Compound & Space group & Case & Functional & Remark & Result \\
\hline
HfTaNb$_{2}$N$_{4}$ & P2/m & - & DFT-r2SCAN & - & shortest distance from Hf to its first shell of neighbours 2.195 Å; longest distance from Hf to its first shell of neighbours 2.198 Å \\
BaMnP2O7 & P-1 & - & DFT-r2SCAN & - & theoretical gap between filled and empty bands at the mesh's k-points, which can be wider than the band gap (0 if under 0.1 eV) 3.58 eV \\
GeSiO$_{4}$ & Cc & - & PET-MAD-S 1.6 (machine-learned potential) & - & volume 14.7 Å³ per atom \\
TiSnS$_{2}$Se$_{2}$ & - & sheet & DFT-r2SCAN & - & formation energy -0.85 eV per atom \\
LiSbTe$_{2}$ & Pmma & - & DFT-PBEsol & - & density of states within about 0.4 eV of the Fermi level 0.222 states/eV per atom; energy relative to the P-3m1 order 49.59 meV/atom \\
BeZn$_{3}$O$_{4}$ & P3m1 & - & DFT-PBEsol & - & formation energy -1.71 eV per atom \\
Ga3AlAsSb3 & R3m & - & WC & doubtful: the gap is so narrow that the bands may be crossed or inverted & theoretical smallest direct gap 0.068 eV \\
Ba$_{3}$Y$_{2}$O$_{6}$ & I4/mmm & - & DFT-PBEsol & - & mean electron effective mass 1.29 electron masses \\